Computed values

Si4TiV [F222, orthorhombic], +1.5% biaxial strain parallel to (001)
functional: r2SCAN
a: 4.732 Å
b lattice parameter: 8.206 Å
cell parameter along the c axis: 8.376 Å
density: 4.312 g/cm³
mean NN distance: 2.489 Å
distance from vanadium to the closest atom in its first coordination shell: 2.515 Å

CoCr2Ir2Ni [Pm, monoclinic]
functional: MS2
calculated bandgap: 0.00 eV

Sc3YGaN5 [Imm2]
functional: rSCAN
mh* (harmonic average over directions): 0.443 m₀

Gd3P4Si2 [C2/c, monoclinic]
functional: PBE+U
mean atomic volume: 21.6 Å3/atom

BiF6NSe2 [Cmmm, orthorhombic]
functional: rev-vdW-DF2
remark: doubtful: two programs disagree under rev-vdW-DF2
mh* (harmonic average over directions): 0.464 m₀

Ag2Au4Cd3 [C2/m, monoclinic]
functional: r2SCAN
mean atomic volume: 18.7 Å3/atom

N3Cl [Cmc21], at 2 GPa
functional: TASK
remark: doubtful
mh* (harmonic average over directions): 6.482 m₀

CdCu2In2Se5 [Cm, monoclinic], -0.8% biaxial strain parallel to (001)
functional: r2SCAN
maximum distance from In to its first-shell neighbors: 2.649 Å
relative change in the (001) interplanar spacing: 0.994 %

MoS2Se2Ti [P3m1, trigonal], under uniaxial strain of +3% in the [11-20] direction, other dimensions fixed
functional: MGGAC
density of states N(E) averaged over approximately EF ± 0.2 eV: 0.266 states/eV per atom

Hf4Ir3Pt4RhZn4 [P-43m, cubic]
functional: MACE-MPA-0 (machine-learned potential)
mean atomic volume: 15.9 Å3/atom

CaCdSn [P63/mmc]
functional: SevenNet-0 (machine-learned potential)
modulus of rigidity (Hill average): 11.22 GPa
isotropic Young's modulus in the Voigt–Reuss–Hill (VRH) scheme: 30.31 GPa
elastic stiffness coefficient c11: 62.35 GPa
elastic stiffness coefficient c12: 40.87 GPa
elastic stiffness coefficient c13: 25.22 GPa
elastic stiffness coefficient c33: 30.95 GPa

CuSe6Y3 [P-1, triclinic], under uniaxial strain of +3% in the [001] direction, other dimensions fixed
functional: HSE06
remark: doubtful
calculated bandgap: 0.20 eV